Computed values

Task: estimate the ωB97M-V with measured sublimation enthalpies result for the reaction 1/2 [RhCl(CO)2]2(g) + 1/3 H2(g) → Rh(s) + 2 CO(g) + 2/3 HCl(g) + 1/3 Cl(g) (remark: this method missed its lab check).
Answer: reaction enthalpy at 298 K 1.28 eV

Task: estimate the CCSD(T) with measured sublimation enthalpies result for MoCl5 + 5/2 Al(CH3)3 → Mo + 5/2 Al(CH3)2Cl + 5/2 CH3Cl (solid Mo, all other species gaseous).
Answer: reaction enthalpy at 298 K -3.29 eV

Q: What does CCSD(T) with measured sublimation enthalpies and rev-vdW-DF2's formation energy of the solid give for the reaction 3 Mo(CO)6(g) + 2 SiH2I2(g) → Mo3Si(s) + SiI4(g) + 18 CO(g) + 2 H2(g)?
A: The reaction enthalpy at 298 K is 6.22 eV.

Q: What does CCSD(T) with measured sublimation enthalpies give for the reaction of Ru(PF3)5 gas with 15 HCOOH gas to form solid ruthenium, 15 CO2(g), 5 PH3(g) and 15 HF(g)?
A: The reaction enthalpy at 298 K is 7.10 eV.

Task: estimate the ωB97M-V with measured sublimation enthalpies and rev-vdW-DF2's formation energy of the solid result for the reaction Sc(N(CH3)2)3(g) + 3/2 [AlCl3]2(g) + 3 H2(g) → Al3Sc(s) + 3 HCN(g) + 3 CH4(g) + 9 HCl(g) (remark: this method missed its lab check).
Answer: reaction enthalpy at 298 K 13.08 eV

Task: estimate the CCSD(T) with measured sublimation enthalpies and rev-vdW-DF2's formation energy of the solid result for the reaction 2 Ni(Me-amd)2(g) + SiH4(g) → Ni2Si(s) + 2 HMe-amd(g) + 2 CH3NCCH2(g) + 2 CH2NH(g) + 2 H2(g) (HMe-amd: N,N'-dimethylacetamidine, Me-amd: N,N'-dimethylacetamidinate).
Answer: reaction enthalpy at 298 K 1.76 eV

Task: estimate the CCSD(T) with measured sublimation enthalpies and rev-vdW-DF2's formation energy of the solid result for the reaction TiF4(g) + 3/2 Si2Cl6(g) + 9/2 H2(g) → TiSi2(s) + SiF4(g) + 9 HCl(g).
Answer: reaction enthalpy at 298 K 4.22 eV

Task: estimate the CCSD(T) with measured sublimation enthalpies result for the reaction IrCl(CO)3(g) + 3/2 HCHO(g) → Ir(s) + 9/2 CO(g) + H2(g) + HCl(g).
Answer: reaction enthalpy at 298 K 1.26 eV